Crystal; Symmetry; Functional; Result
Rh-Pd-Pt compound RhPd3Pt4; I4/mmm; r2SCAN with spin–orbit coupling; "magnetocrystalline anisotropy constant 7.36 MJ/m³; anisotropy energy E_ani 2.8 meV per magnetic atom; μ₀H_K 48 T; magnetic hardness parameter κ 7.84; theoretical maximum energy product 30 kJ/m³"
Ti-V-Mn compound TiV5Mn6; Cmmm; r2SCAN with spin–orbit coupling; "magnetocrystalline anisotropy constant 0.038 MJ/m³; anisotropy energy E_ani 0.0034 meV per magnetic atom"
La-Fe-Al compound LaFeAl3; Pm-3m; r2SCAN with spin–orbit coupling; "magnetocrystalline anisotropy constant -0.045 MJ/m³; anisotropy energy E_ani -0.027 meV per magnetic atom"
iron nickel arsenide FeNiAs; P4/nmm; r2SCAN with spin–orbit coupling; "magnetocrystalline anisotropy constant 0.036 MJ/m³; anisotropy energy E_ani 0.0086 meV per magnetic atom"
nickel telluride Ni8Te; I4/mmm; r2SCAN with spin–orbit coupling; "magnetocrystalline anisotropy constant -0.62 MJ/m³; anisotropy energy E_ani -0.050 meV per magnetic atom"
lithium ruthenium bromide Li2RuBr6; P-31m; r2SCAN with spin–orbit coupling; "magnetocrystalline anisotropy constant 0.38 MJ/m³; anisotropy energy E_ani 0.53 meV per magnetic atom"
magnesium manganese niobium nitride Mg2MnNbN4; P2/m; r2SCAN with spin–orbit coupling; "magnetocrystalline anisotropy constant 0.043 MJ/m³; anisotropy energy E_ani 0.022 meV per magnetic atom; μ₀H_K 0.20 T; magnetic hardness parameter κ 0.44; theoretical maximum energy product 54 kJ/m³"
gallium aluminum vanadium oxide GaAl2VO6; R3; r2SCAN with spin–orbit coupling; "magnetocrystalline anisotropy constant -0.19 MJ/m³; anisotropy energy E_ani -0.11 meV per magnetic atom"
GdLiOSe; P4/nmm; r2SCAN with spin–orbit coupling; "magnetocrystalline anisotropy constant -0.24 MJ/m³; anisotropy energy E_ani -0.10 meV per magnetic atom"
Sc-Cr-Mn compound Sc2CrMn3; P63/mmc; r2SCAN with spin–orbit coupling; "magnetocrystalline anisotropy constant 0.38 MJ/m³; anisotropy energy E_ani 0.062 meV per magnetic atom"
Ni-Ir compound Ni3Ir; Pmm2; r2SCAN with spin–orbit coupling; "magnetocrystalline anisotropy constant 0.47 MJ/m³; anisotropy energy E_ani 0.034 meV per magnetic atom"
LaMgCoGe2; I-4m2; r2SCAN with spin–orbit coupling; "magnetocrystalline anisotropy constant -0.067 MJ/m³; anisotropy energy E_ani -0.042 meV per magnetic atom"
Mn5Ru6Ge; Cmmm; r2SCAN with spin–orbit coupling; "magnetocrystalline anisotropy constant 0.030 MJ/m³; anisotropy energy E_ani 0.0061 meV per magnetic atom"
Mn-Ni-Rh-Sn compound MnNiRhSn; I-4m2; r2SCAN with spin–orbit coupling; "magnetocrystalline anisotropy constant -0.28 MJ/m³; anisotropy energy E_ani -0.050 meV per magnetic atom"
Ni-Rh-Ir compound Ni6RhIr; P-6m2; r2SCAN with spin–orbit coupling; magnetocrystalline anisotropy constant 0.87 MJ/m³
Fe-Ni compound FeNi2; Cmcm; r2SCAN with spin–orbit coupling; "magnetocrystalline anisotropy constant 0.12 MJ/m³; anisotropy energy E_ani 0.0081 meV per magnetic atom; μ₀H_K 0.19 T; magnetic hardness parameter κ 0.24; theoretical maximum energy product 207 kJ/m³"
cobalt indium germanide Co3In2Ge2; C2/m; r2SCAN with spin–orbit coupling; "magnetocrystalline anisotropy constant 0.28 MJ/m³; anisotropy energy E_ani 0.066 meV per magnetic atom"
indium vanadium fluoride InVF6; P-31c; r2SCAN with spin–orbit coupling; "magnetocrystalline anisotropy constant -0.22 MJ/m³; anisotropy energy E_ani -0.14 meV per magnetic atom"
La-Mg-Ni compound LaMg3Ni8; R3m; r2SCAN with spin–orbit coupling; "magnetocrystalline anisotropy constant -0.036 MJ/m³; anisotropy energy E_ani -0.0052 meV per magnetic atom"
Fe-Co-Ni compound Fe6CoNi; R-3m; r2SCAN with spin–orbit coupling; "magnetocrystalline anisotropy constant -0.047 MJ/m³; anisotropy energy E_ani -0.0034 meV per magnetic atom"
manganese scandium aluminum sulfide MnScAlS4; Imma; r2SCAN with spin–orbit coupling; "magnetocrystalline anisotropy constant 0.014 MJ/m³; anisotropy energy E_ani 0.012 meV per magnetic atom"
Ti-V-Pt compound Ti2VPt; P42/mmc; r2SCAN with spin–orbit coupling; "magnetocrystalline anisotropy constant -1.13 MJ/m³; anisotropy energy E_ani -0.43 meV per magnetic atom"
Mn2AlB2; P4/mbm; r2SCAN with spin–orbit coupling; "magnetocrystalline anisotropy constant -0.40 MJ/m³; anisotropy energy E_ani -0.054 meV per magnetic atom"
Co3P2; P-4m2; r2SCAN with spin–orbit coupling; "magnetocrystalline anisotropy constant 0.081 MJ/m³; anisotropy energy E_ani 0.0095 meV per magnetic atom"
iron zinc germanide Fe6ZnGe6; P6/mmm; r2SCAN with spin–orbit coupling; "magnetocrystalline anisotropy constant -0.63 MJ/m³; anisotropy energy E_ani -0.12 meV per magnetic atom"
copper manganese sulfide CuMnS4; P21/c; r2SCAN with spin–orbit coupling; "magnetocrystalline anisotropy constant 0.016 MJ/m³; μ₀H_K 0.085 T"
Mn3Pd2Au6; C2/m; r2SCAN with spin–orbit coupling; magnetocrystalline anisotropy constant 0.081 MJ/m³
Ba2Mn2O5; Pbam; r2SCAN with spin–orbit coupling; "magnetocrystalline anisotropy constant 0.087 MJ/m³; anisotropy energy E_ani 0.034 meV per magnetic atom"
V-Mn-Fe compound V6MnFe; P4/mmm; r2SCAN with spin–orbit coupling; "magnetocrystalline anisotropy constant 0.0047 MJ/m³; anisotropy energy E_ani 0.0004 meV per magnetic atom"
Ni-Cu-Zn compound Ni4Cu2Zn; C2/m; r2SCAN with spin–orbit coupling; "magnetocrystalline anisotropy constant 0.19 MJ/m³; anisotropy energy E_ani 0.023 meV per magnetic atom; μ₀H_K 2.2 T; magnetic hardness parameter κ 2.21; theoretical maximum energy product 10 kJ/m³"
Mn-Fe-Al compound MnFe3Al4; P4/mmm; r2SCAN with spin–orbit coupling; "magnetocrystalline anisotropy constant -0.69 MJ/m³; anisotropy energy E_ani -0.11 meV per magnetic atom"
Cr-Ni-Al compound Cr2Ni9Al; P4/mmm; r2SCAN with spin–orbit coupling; "magnetocrystalline anisotropy constant 0.34 MJ/m³; anisotropy energy E_ani 0.14 meV per magnetic atom; μ₀H_K 2.7 T; magnetic hardness parameter κ 2.09; theoretical maximum energy product 19 kJ/m³"